DFT results

Crystal, System, Theory, Remark, Em for migration 10 Å away from the lowest-energy site [eV]
interstitial Ge in amorphous Ta2O5, "charge +4, mean over cells", DFT-r2SCAN, not checked against measurements; a learned potential made the glass; a lower path may be missing, 2.81